With HSE06 + SOC, we obtain for electrons as charge carriers in wurtzstannite Cu₂HgGeS₄ a Seebeck coefficient at 600 K and a carrier concentration of 1e+18 cm⁻³ of -350 uV/K, a Seebeck coefficient at 600 K and a carrier concentration of 1e+19 cm⁻³ of -168 uV/K and a Seebeck coefficient at 600 K and a carrier concentration of 1e+20 cm⁻³ of -55 uV/K.
With HSE06 + SOC, we obtain for copper cadmium germanium sulfide (space group #121) a ratio of a-axis electrical conductivity to relaxation time at 900 K without doping of 0.00032 ×10¹⁸ per Ω m s and an intrinsic electrical conductivity in the c direction divided by the relaxation time at 900 K of 0.00033 ×10¹⁸ per Ω m s.
Calculations on Ga(SO4)F (space group C2/c) (at 300 K) with r2SCAN yield a κ_lat of 5.0 W/m-K, an isotopically pure lattice thermal conductivity of 5.0 W/m-K, a lattice thermal conductivity at a crystallite size of 100 nm of 3.6 W/m-K, a phonon thermal diffusivity of 2.0 mm²/s, a CV/V of 2.45 MJ/(m³ K) and a heat-capacity-weighted relative anharmonic linewidth (% of phonon frequency) of 2.4.
With r2SCAN, we obtain for CaNb3O6 (space group Immm) an average linear TEC at T = 100 K of 2.3 10⁻⁶/K, an average linear TEC at T = 200 K of 5.1 10⁻⁶/K, an average linear TEC at room temperature of 6.6 10⁻⁶/K, an average linear TEC at T = 400 K of 7.3 10⁻⁶/K, an average linear TEC at T = 500 K of 7.7 10⁻⁶/K and an average linear TEC at T = 700 K of 8.0 10⁻⁶/K.